compound & space group & case & method & remark & result \\
\hline
Au3Ge & Pmmn & - & r2SCAN & - & D(E) averaged from about 0.4 eV below to about 0.4 eV above EF 0.257 states/eV per atom \\
Nb2InSn3 & Fdd2 & - & PBEsol & - & D(E) averaged from about 0.4 eV below to about 0.4 eV above EF 0.538 states/eV per atom \\
Al4AuCuZr6 & I4/mmm & - & TASK & - & D(E) averaged from about 0.4 eV below to about 0.4 eV above EF 0.628 states/eV per atom \\
Si5Se6 & C2/m & - & r2SCAN-L & - & D(E) averaged from about 0.4 eV below to about 0.4 eV above EF 0.347 states/eV per atom \\
Cu3AsS3Se & Ama2 & - & r2SCAN-L & - & D(E) averaged from about 0.4 eV below to about 0.4 eV above EF 0.271 states/eV per atom \\
W3NbS3Se5 & P3m1 & (0001) plane strained biaxially by +2% & GFN1-xTB (tight binding) & doubtful: it relaxed to a cell whose proportions differ from the given one's by over 8% & D(E) averaged from about 0.4 eV below to about 0.4 eV above EF 0.340 states/eV per atom; strain energy Es 8.433 meV per atom; mean in-plane normal stress in the tension-positive convention 3.618 GPa \\
AlNb2TiC2 & P63/mmc & constrained to the HfNb2AlC2 lattice & PBEsol & - & D(E) averaged from about 0.4 eV below to about 0.4 eV above EF 0.340 states/eV per atom \\
InIrPdCa2 & Pmmn & Pmmn ordering, 100% unlike pairs & PBEsol & - & D(E) averaged from about 0.4 eV below to about 0.4 eV above EF 0.460 states/eV per atom; energy per atom referenced to the Pmmn-ordered phase with 0% unlike pairs 16.15 meV per atom \\